{"formula": "gas-phase electron-impact dissociative ionization Sb(SiH3)3 + e⁻ → SiH3⁺ + Sb(SiH3)2 + 2e⁻", "xc": "r2SCAN-D4//ωB97X-D3(BJ)", "remark": "not checked against measurements", "reaction threshold energy from thermochemistry at 0 K [eV]": 10.72}
{"formula": "gas-phase dissociative electron attachment e⁻ + Sn(OH)(dmamp) → Sn(OH) + dmamp⁻", "case": "dmamp: 1-dimethylamino-2-methyl-2-propoxo", "xc": "PBE0-D3(BJ)//ωB97X-D3(BJ)", "remark": "not checked against measurements", "reaction threshold energy from thermochemistry at 0 K [eV]": 2.22}
{"formula": "dissociative electron capture by gaseous ZrOBr2 to give ZrBr2 + O⁻", "xc": "B2GP-PLYP-D3(BJ)//ωB97X-D3(BJ)", "remark": "not checked against measurements", "reaction threshold energy from thermochemistry at 0 K [eV]": 6.34}
{"formula": "gas-phase dissociative ionization e⁻ + PdCp → Pd + Cp⁺ + 2 e⁻", "xc": "r2SCAN-D4//ωB97X-D3(BJ)", "remark": "not checked against measurements; a structure keeps a stray imaginary mode", "reaction threshold energy from thermochemistry at 0 K [eV]": 10.32}
{"formula": "MoF2Cl⁻ + Cl dissociation channel of electron attachment to an isolated MoF2Cl2 molecule", "xc": "ωB97M-V//ωB97X-D3(BJ)", "remark": "not checked against measurements", "reaction threshold energy from thermochemistry at 0 K [eV]": 1.58}
{"formula": "gas-phase dissociative ionization e⁻ + Co(EtCp)H → Co(EtCp)⁺ + H + 2 e⁻", "xc": "B2GP-PLYP-D3(BJ)//ωB97X-D3(BJ)", "remark": "not checked against measurements", "reaction threshold energy from thermochemistry at 0 K [eV]": 9.51}
{"formula": "TeF⁺ + H + 2e⁻ channel in electron ionization of gaseous TeHF", "xc": "PBE0-D3(BJ)//ωB97X-D3(BJ)", "remark": "not checked against measurements", "reaction threshold energy from thermochemistry at 0 K [eV]": 11.71}
{"formula": "reaction ZrCl2Br(g) + e⁻ → ZrClBr⁺(g) + Cl⁻(g) + e⁻", "xc": "B2GP-PLYP-D3(BJ)//ωB97X-D3(BJ)", "remark": "not checked against measurements", "reaction threshold energy from thermochemistry at 0 K [eV]": 8.94}